Calculated properties

With PET-OMat-S (machine-learned potential), we obtain for a (11-20)-oriented surface of TiVN (P3m1, no. 156) (8.7 Å thick film) a surface energy of 2.7 J/m². With r2SCAN+D3(BJ)+SOC, we obtain for a (010)-oriented surface of Sr$_{5}$N$_{2}$S$_{2}$ (C2/m, no. 12) (9.7 Å thick film) an ionization potential of 3.1 eV. With HSE12, we obtain for a (11-20)-oriented surface of CaRuO$_{3}$ (R-3c, no. 167) (8.2 Å thick film) a largest spin moment on one atom of 1.287 μB. With r2SCAN, we obtain for Si$_{8}$C$_{7}$Ge (Amm2, no. 38) a lattice constant a of 6.388 Å, a lattice constant b of 6.376 Å and a lattice constant c of 8.984 Å. With HSE06, we obtain for PdNiAgIn$_{2}$ (P3m1, no. 156) a calculated band gap of 0.0 eV. Calculations on the (101) surface of HfV2Ga4 (I4/mmm) (16.0 Å film) with PBEsol yield a surface energy of 1.7 J/m². With r2SCAN+rVV10, we obtain for a Mn$_{\mathrm{Co}}$ center in CoCu$_{2}$Al$_{2}$ (I4mm, no. 107) (1 of 5 replaced) (remark: doubtful: it includes the strain energy of another functional's geometry) a substitution energy of 0.0 eV. Calculations on Pd substituting for Ag in Sc4AgCu2Ga (R-3m) (1 in 4) with MACE-MPA-0 (machine-learned potential) yield a substitution energy of -1.4 eV. With TM, we obtain for a B$_{\mathrm{i}}^{×}$ center in TaNbW$_{4}$Mo$_{2}$ (P-4m2, no. 115) (32-atom supercell) a density of states within about 0.4 eV of the Fermi level of 0.449 states/eV per atom. With SG4, we obtain for a (010)-oriented surface of Cu$_{2}$GeS$_{3}$ (Imm2, no. 44) (16.5 Å thick film) a density of states within about 0.2 eV of the Fermi level of 0.077 states/eV per atom. With r2SCAN+SOC, we obtain for a (10-10)-oriented surface of SrPt$_{2}$CuSi$_{2}$ (P-3m1, no. 164) (7.2 Å thick film) a work function of 4.3 eV. With r2SCAN, we obtain for the (10-10) surface of RuCo3 (P-3m1) (11.1 Å film) a net magnetic moment of 1.4 μB per atom. With AM05, we obtain for Cs$_{2}$ZnSbH (P2$_{1}$/m, no. 11) (remark: doubtful) a hole mass (harmonic mean over directions) of 2.207 m_e. With r2SCAN, we obtain for Se substituting for I in RbKBrI (P4/mmm) (1 in 8) a lattice constant a of 4.935 Å, a lattice constant c of 7.079 Å, a mean distance from the doped site to its 6 nearest neighbours of 3.434 Å and a change in volume per atom of -1.024 %. With r2SCAN, we obtain for a neutral Cs interstitial in CsRbHCl (R3m) (28-atom cell, from the pure elements) a formation energy of 2.1 eV. Calculations on Ca$_{2}$PtO$_{4}$ (Pbam, no. 55) with r2SCAN+rVV10 (remark: doubtful: it includes the strain energy of another functional's geometry) yield a formation energy of -2.3 eV per atom. Calculations on TaNb$_{5}$Ir$_{2}$ (P-4m2, no. 115) with HSE06 yield a density of states within about 0.4 eV of the Fermi level of 0.479 states/eV per atom. Calculations on YAgS2 (C2) with r2SCAN yield a volume of 22 Å³ per atom. With r2SCAN, we obtain for a Sb$_{\mathrm{Ge}}$ center (site 4 of 4) in Sn$_{5}$Ge$_{7}$ (P-4m2, no. 115) (1 of 14 replaced) a lattice constant a of 4.330 Å, a lattice constant c of 18.30 Å, a mean distance from the doped site to its 4 nearest neighbours of 2.842 Å and a change in volume per atom of 2.829 %. With sX-LDA, we obtain for PtS2 (P63mc) a calculated smallest direct gap of 1.429 eV and a median energy of the optical transitions of 3.292 eV. With LDA, we obtain for a (11-20)-oriented surface of MgCdSSe (P3m1, no. 156) (6.3 Å thick film) a calculated band gap of 2.2 eV. With LDA, we obtain for a Sn$_{\mathrm{Si}}$ center in NiSi (Pmmn, no. 59) (1 of 16 replaced) (remark: doubtful: it includes the strain energy of another functional's geometry) a substitution energy of 2.0 eV. With OFR2, we obtain for a Si$_{\mathrm{Sn}}$ center in Heusler ZrRu$_{2}$Sn (1 of 8 replaced) a density of states within about 0.4 eV of the Fermi level of 0.229 states/eV per atom. With LDA, we obtain for a (100)-oriented surface of BaAu$_{2}$GaGe (P4/nmm, no. 129) (6.9 Å thick film) a work function of 3.7 eV. With r2SCAN, we obtain for a (11-20)-oriented surface of MgCdHg$_{3}$S$_{5}$ (R3m, no. 160) (8.3 Å thick film) an electron affinity of 4.5 eV. Calculations on BaSrS$_{12}$ (C2, no. 5) with PBEsol yield a hole mass (harmonic mean over directions) of 0.682 m_e, a highest zone-centre vibration of the computed cell of 461.7 cm⁻¹ and an energy of mixing from BaS6 and SrS6 in the C2/c structure of 0.535 meV/atom. With r2SCAN+SOC, we obtain for a neutral N vacancy (next to 4 Nb and 2 Ta) in Ta2NbCN2 (Cm) (36-atom cell, from the pure elements) (remark: doubtful: it includes the strain energy of another functional's geometry) a formation energy of 4.1 eV. With r2SCAN+D4, we obtain for a neutral Ba-on-Rb antisite in RbBaHgBi (F-43m) (32-atom cell, from the pure elements) (remark: doubtful: it includes the strain energy of another functional's geometry) a formation energy of -0.8 eV. With PBEsol, we obtain for a Sb$_{\mathrm{Zr}}^{×}$ center (8-fold site) in Zr$_{5}$Sb$_{3}$ (P6$_{3}$/mcm, no. 193) (48-atom cell, Sb-rich growth conditions) a formation energy of 1.2 eV. Calculations on the (010) surface of Rh2O3 (Pbcn) (5.2 Å film) with vdW-DF2 yield a work function of 5.7 eV. Calculations on a (001)-oriented surface of ScAlN$_{2}$ (P4/nmm, no. 129) (8.4 Å thick film) with PBEsol yield an ionization potential of 3.1 eV. With r2SCAN, we obtain for a (100)-oriented surface of Y$_{4}$AsTe$_{3}$ (I4/mmm, no. 139) (6.0 Å thick film) a mean distance to the nearest neighbour of 2.960 Å, a distance between the film's outermost nuclei of 3.901 Å and a shortest distance between two atoms of 2.784 Å.